When intermetallic CuNiIn3 [#156] is calculated with TM, the enthalpy of formation is -0.1 eV/atom.

We ran PBEsol+D3 on SiO2 [#33] and found that its enthalpy of formation is -2.8 eV/atom. In experiments on SiO2 (alpha quartz, P3121), the formation enthalpy is -910.7 kJ/mol (single crystal, 298.15 K).

We ran hybrid DFT (HSE06) on Ag2InAlSe4 [I-4] and found that its enthalpy of formation is -0.7 eV/atom.

We ran DFT (r2SCAN) on Al2Ga2SnSb2Te [#5] and found that its enthalpy of formation is -0.2 eV/atom.

When SnGeSb2Se5 [#160] is calculated with MS-PBEl (remark: doubtful: it includes the strain energy of another functional's geometry), the enthalpy of formation is -0.2 eV/atom.

When GaBr2I [#194] is calculated with DFT-LDA (remark: doubtful: it relaxed to a cell whose proportions differ from the given one's by over 8%), the enthalpy of formation is -0.6 eV/atom.

We ran SCAN+rVV10 on intermetallic Ti2MoNi [#123] and found that its enthalpy of formation is -0.3 eV/atom.

When Ti2RhPtAl2 [P-6m2] is calculated with rev-vdW-DF2, the enthalpy of formation is -0.9 eV/atom.